Calculations on SiCl3OCH(CH2N(CH3)2)(CH3) adsorbed on Ni/Si-terminated NiSi(010) (axes b < a < c) with rev-vdW-DF2 (remark: the surface itself rearranges) yield a shortest bond from adsorbate N to surface Si of 2.11 Å, a C-C bond length within the adsorbate of 1.52 Å, a longest C-N bond length within the adsorbate of 1.50 Å, a C-O bond length within the adsorbate of 1.45 Å, a O-Si bond length within the adsorbate of 1.62 Å and a longest Si-Cl bond length within the adsorbate of 2.05 Å.
Calculations on NH2 adsorbed on Ru/Si-terminated CsCl-type RuSi(110) precovered with 14.4 Si per nm² (cell cross-section 0.97 nm^2) with rev-vdW-DF2 (remark: the surface itself rearranges) yield a shortest bond from adsorbate N to surface Si of 1.73 Å and a N-H bond length within the adsorbate of 1.02 Å.
Calculations on SiHN(C(CH3)(NCH3))(CH3) on CoSi2(110) with mixed Co–Si termination with rev-vdW-DF2 yield a shortest bond from adsorbate N to surface Si of 1.76 Å, a shortest bond from adsorbate C to surface Si of 2.02 Å, a shortest bond from adsorbate Si to surface Co of 2.17 Å, a shortest bond from adsorbate Si to surface Si of 2.51 Å, a longest C-N bond length within the adsorbate of 1.48 Å and a C-C bond length within the adsorbate of 1.54 Å.